{"formula": "GaInSe2", "sg": "P3m1", "xc": "PBEsol+D3(BJ)", "calculated E_gap [eV]": 0.4}
{"formula": "NiRu2Y3", "sg": "P4/mmm", "case": "-1% (110) biaxial strain", "xc": "LAK", "calculated E_gap [eV]": 0.0}
{"formula": "Y2LaNC2", "sg": "P-3m1", "case": "+2% biaxial strain parallel to (0001), zero out-of-plane strain", "xc": "DFT (LDA)", "calculated E_gap [eV]": 0.0}
{"formula": "Zn4SSeTe2", "sg": "Amm2", "xc": "DFT-HSE06", "calculated E_gap [eV]": 1.8}
{"formula": "GaAl3Bi4", "sg": "P-4m2", "xc": "sX-LDA", "calculated E_gap [eV]": 0.0}
{"formula": "GaBi3Se3Te3", "sg": "Pm", "xc": "DFT (LDA)", "calculated E_gap [eV]": 0.1}
{"formula": "HgCd4Se5", "sg": "R3m", "xc": "PBEsol0+SOC", "calculated E_gap [eV]": 1.4}
{"formula": "CaGaSi", "sg": "Pmmm", "case": "on the lattice of SrGaSi", "xc": "optPBE-vdW", "calculated E_gap [eV]": 0.0, "experimental value": "unstrained CaGaSi (phase not stated): band gap = 0 eV (a metal, no gap)"}
{"formula": "TaGe2", "sg": "I4/mmm", "xc": "HISS+SOC", "calculated E_gap [eV]": 0.0, "experimental value": "TaGe2 (C40, P6222): band gap = 0 eV (a metal, no gap)"}
{"formula": "GaAl2Cd3Sb3Te3", "sg": "Cm", "xc": "DFT-HSE06", "calculated E_gap [eV]": 1.3}
{"formula": "Sn8AuAg", "sg": "C222", "xc": "vdW-DF-cx", "calculated E_gap [eV]": 0.0}
{"formula": "RhTa5", "sg": "P4/mmm", "case": "-2% (001) biaxial strain", "xc": "DFT (LDA)", "calculated E_gap [eV]": 0.0}
{"formula": "CrV3Zr4Ge4", "sg": "C2/m", "xc": "WC", "calculated E_gap [eV]": 0.0}
{"formula": "Al3Ca2Ge", "sg": "P-6m2", "xc": "DFT-HSE06", "calculated E_gap [eV]": 0.0}
{"formula": "CH4", "sg": "I-43m", "case": "P = 1.5 GPa", "xc": "PBEsol+D3(BJ)", "calculated E_gap [eV]": 8.0}
{"formula": "Ni2TiP2", "sg": "I4/mmm", "case": "fixed ScNi2P2 cell", "xc": "DFT (LDA)", "calculated E_gap [eV]": 0.0}
{"formula": "AuLi2As", "sg": "Cmcm", "xc": "DFT-r2SCAN", "calculated E_gap [eV]": 0.0}
{"formula": "In6SbPTe4", "sg": "C2/m", "xc": "HSEsol", "calculated E_gap [eV]": 0.0}
{"formula": "B7N5P2", "sg": "I-4m2", "case": "P = 20 GPa", "xc": "TASK", "calculated E_gap [eV]": 0.6}
{"formula": "CaClI", "sg": "C2/m", "case": "P = 1.5 GPa", "xc": "PBE0", "calculated E_gap [eV]": 6.1}
{"formula": "CuLi4NBrCl", "sg": "Imm2", "case": "-1% (010) biaxial strain", "xc": "evGW@r2SCAN", "calculated E_gap [eV]": 2.6}
{"formula": "In2Ga2AlP5", "sg": "Imm2", "xc": "M05-2X", "calculated E_gap [eV]": 4.1}
{"formula": "AuLiCuPSe4", "sg": "I-4", "case": "+1% uniaxial strain along [001]", "xc": "DFT-HSE06", "calculated E_gap [eV]": 1.4}
{"formula": "TiSn2Se4Te2", "sg": "C2/m", "case": "P = 6 GPa", "xc": "optB86b-vdW", "calculated E_gap [eV]": 0.0}